- monoclinic SnGe2N4 in P21/m: RPBE (remark: doubtful: it includes the strain energy of another functional's geometry) formation energy from the elements 0.32 eV atom⁻¹
- BiNbC2 in R3m, sheet, 1 layer: PET-OMat-S+D3(BJ) (machine-learned potential) formation energy from the elements 0.94 eV atom⁻¹
- hexagonal Pd6Ge2Si in P-62m: MACE-MPA-0 (machine-learned potential) formation energy from the elements -0.61 eV atom⁻¹
- HfTaSe4 in P2/m, sheet, 1 layer: PBE+D3(BJ) formation energy from the elements -0.92 eV atom⁻¹
- monoclinic HfZrS3Te in Cm, atomically thin sheet, 1 layer: DFT-r2SCAN (remark: doubtful: it includes the strain energy of another functional's geometry) formation energy from the elements -1.60 eV atom⁻¹
- monoclinic BiSbTe3 in Cm: PBE+D3(BJ) formation energy from the elements -0.18 eV atom⁻¹
- rhombohedral Mg2BeCd2Te5 in R3m: PET-OMat-S (machine-learned potential) formation energy from the elements -0.56 eV atom⁻¹
- 3R-tantalum disulphide in R3m: DFT-PBE (remark: doubtful: it includes the strain energy of another functional's geometry) formation energy from the elements -1.13 eV atom⁻¹; vs measured: TaS2 (phase not stated): formation enthalpy -354 kJ/mol (298.15 K)